non-polar orthorhombic (Pbcn) HfO2 with La on 12.5% of the cation sites and compensating vacancies on 3.12% of the O sites, with the dopants clustered on neighbouring sites (Hf28La4O62 supercell, cell shape and volume relaxed to zero stress) was studied in HSE06 on r2SCAN+rVV10 geometries (remark: not checked against measurements; the polar phase is strongly distorted), where its energy relative to the polar Pca21 phase equals 28.5 meV per formula unit.
Within DFT (LDA), Sr-doped t-HfO2 (P42/nmc, 6.25% cation substitution, 3.12% of O sites vacant for charge compensation, dopants filling successive cation planes normal to the polar-phase c axis) (Hf30Sr2O62 supercell, cell shape and volume relaxed to zero stress) (remark: the same calculation in r2SCAN+rVV10 missed its lab check; the tetragonal cell is distorted, and is tetragonal only on average) is found to have an energy relative to the polar Pca21 phase of 3.4 meV per formula unit.
Within HSE06 on r2SCAN+rVV10 geometries, tetragonal (P42/nmc) ZrO2 with Ca on 6.25% of the cation sites and Ta on 12.5% of the cation sites (stress-free, one quasi-random Zr26Ta4Ca2O64 cell) (remark: the same calculation in r2SCAN+rVV10 missed its lab check) is found to have an energy relative to the polar Pca21 phase of 25.1 meV per formula unit.
Within DFT (r2SCAN), the antipolar Pbca phase of HfO2 with Ba and Nb substituted on 3.12% and 6.25% of the cation sites, respectively (zero external stress, random alloy modelled by one Hf29Nb2BaO64 SQS) (remark: not checked against measurements) is found to have an energy relative to the polar Pca21 phase of -16.3 meV per formula unit.
Within DFT-PBEsol, the antipolar Pbca phase of Hf0.5Zr0.5O2 with Sr and Ta substituted on 6.25% and 12.5% of the cation sites, respectively (zero external stress, random alloy modelled by one Hf13Zr13Ta4Sr2O64 SQS) (remark: not checked against measurements) is found to have an energy relative to the polar Pca21 phase of -12.7 meV per formula unit.
Within DFT-PBEsol, ZrO2:Ca,Mo (6.25 and 6.25 cat%, respectively) in the monoclinic P21/c phase (zero external stress, random alloy modelled by one Zr28Ca2Mo2O64 SQS) (remark: not checked against measurements) is found to have an energy relative to the polar Pca21 phase of -39.5 meV per formula unit.
the antipolar Pbca phase of Hf0.5Zr0.5O2 with Y and Mo substituted on 12.5% and 6.25% of the cation sites, respectively (zero external stress, random alloy modelled by one Hf13Zr13Y4Mo2O64 SQS) was studied in DFT (r2SCAN) (remark: not checked against measurements), where its energy relative to the polar Pca21 phase equals 1.6 meV per formula unit.
monoclinic HfO2 of space group P21/c doped with Al at a 6.25% cation-site fraction and H at a 3.12% anion-site fraction (zero external stress, random alloy modelled by one Hf30Al2O62H2 SQS) was studied in DFT (r2SCAN) (remark: not checked against measurements), where its energy relative to the polar Pca21 phase equals -49.0 meV per formula unit.